tetragonal V3Cr2Al (P4/mmm, no. 123) by AM05 → DOS within ~0.4 eV of EF 0.866 states/eV per atom
hexagonal-diamond Ge (P6_3/mmc, no. 194), point defect Se_Ge, 1 in 48 by HSE06 → theoretical electronic gap between occupied and empty levels 0.000 eV
orthorhombic ordered MnP0.5As0.5 (Pmn2_1, no. 31), neutral point defect V_As, 32-atom cell by r2SCAN → DOS within ~0.4 eV of EF 0.519 states/eV per atom, spin polarization around the Fermi energy -27.37 %, net spin magnetic moment per cell 32.44 μB, largest on-site spin moment 3.008 μB
monoclinic Y3Ag3Al8 (C2/m, no. 12), point defect Zn_Al (5-fold site), 1 in 16 by PET-OMat-S (machine-learned potential) → energy of substitution 0.01 eV
monoclinic Cu2CdGeS3Se (Cm, no. 8) by LDA (remark: doubtful: it includes the strain energy of another functional's geometry) → formation enthalpy -0.46 eV per atom
Nb2TiSe6, point defect As_Se (next to 1 Nb and 2 Ti) in a sheet, 1 in 18 by r2SCAN → DOS within ~0.4 eV of EF 0.459 states/eV per atom
tetragonal Ti2NbRh3 (P4/mmm, no. 123), neutral point defect Rh_Ti, 24-atom cell by HSE06 → DOS within ~0.4 eV of EF 0.461 states/eV per atom
monoclinic MgSn2Pb2Se5 (Cm, no. 8) by SevenNet-l3i5 (machine-learned potential) → vt (polycrystal) 1.779 km s⁻¹, Debye temperature from elastic constants 195.7 K
tetragonal YAgS2 (P-42_1m, no. 113) by DD-r²SCANH → theoretical electronic band gap 2.39 eV
Mg6RhAg2 (P-3m1), (0001) surface, 8.7 Å film by HSE06 (remark: doubtful) → DOS within ~0.2 eV of EF 0.424 states/eV per atom
monoclinic Ca2Al2SiGeO8F2 (C2, no. 5) by HSE06 → effective mass of electrons 0.46 m0
rhombohedral Li4BaBi2 (10-11) surface (R-3m, no. 166), 12.4 Å film by PBEsol → IP 3.16 eV
monoclinic CoCu5Al4 (C2/m, no. 12), neutral point defect Co_Cu (next to 5 Al, 2 Co and 4 Cu), 30-atom cell, from the pure elements by r2SCAN → formation enthalpy -0.19 eV
tetragonal Ce2Pt2In (P4/mbm, no. 127) by r²SCAN+D3(BJ)-ATM+SOC (remark: doubtful: the average over energy may be far from the value at the Fermi level itself, and can even change the other way) → DOS within ~0.4 eV of EF 2.546 states/eV per atom
tetragonal Nb2VPd9 (P4/mmm, no. 123), neutral point defect Vac_Pd (site 1 of 4), 24-atom cell by PBEsol → DOS within ~0.4 eV of EF 1.005 states/eV per atom, spin polarization around the Fermi energy 45.95 %, net spin magnetic moment per cell 6.325 μB, largest on-site spin moment 2.148 μB
tetragonal Ti2Rh2Ni2GaAl (P-4m2, no. 115), neutral point defect Al_Ga, 32-atom cell by r2SCAN → mean outward displacement of first-shell atoms from the defect site -0.019 Å, largest host-atom relaxation distance 0.027 Å
trigonal ZrV7C4S4 (P-3m1, no. 164), middle pair by HSE06 (remark: doubtful: it includes the strain energy of another functional's geometry) → E(pair) − E(isolated defects) 0.201 eV
orthorhombic Nb6Mn5Ru (Immm, no. 71), neutral point defect V_Nb (next to 6 Mn, 6 Nb and 2 Ru), 24-atom cell by r2SCAN (remark: doubtful: the average over energy may be far from the value at the Fermi level itself, and can even change the other way) → DOS within ~0.4 eV of EF 0.630 states/eV per atom
NiAs-type BaO (11-20) surface (P6_3/mmc, no. 194), 11.2 Å film by PBEsol → electron affinity 0.80 eV; vs measured: BaO (Fm-3m): electron affinity 0.6 eV (approximate, oxide cathode, photoemission and absorption thresholds)
cubic PdHg (001) surface (P2_13, no. 198), 13.0 Å film by HSE06 → work function 4.40 eV
monoclinic TaMo2Se3S3 (Cm, no. 8) by r²SCAN+D3(BJ) → volume per atom 19.7 A^3/atom
cubic NaLi2Sb (110) surface (Fm-3m, no. 225), 12.0 Å film by r²SCAN+rVV10 → IP 3.92 eV
orthorhombic FeInGaO4 (Imma, no. 74), neutral point defect V_Ga, 28-atom cell, from the pure elements by TM (remark: doubtful: it includes the strain energy of another functional's geometry) → formation enthalpy 1.12 eV
NiAsS (Pca21), (010) surface, 11.2 Å film by r2SCAN (remark: doubtful: a label or description may not fit the structure that was computed) → surface energy γ 0.70 J m-2